SevenNet-0 (machine-learned potential) predicts that Ni3ZnB (space group Pm-3m) has a formation enthalpy of -0.14 eV/atom.
optB88-vdW predicts that trigonal CdGe₂I₆ (space group P3̄m1, #164) has a formation enthalpy of -0.82 eV/atom.
PBEsol predicts that trigonal AlAs₂B₃N₂ (space group P3m1, #156) has a formation enthalpy of -0.24 eV/atom.
PBE+U gives orthorhombic AlF₇K₂Ni (space group Imma, #74) a formation enthalpy of -3.22 eV/atom.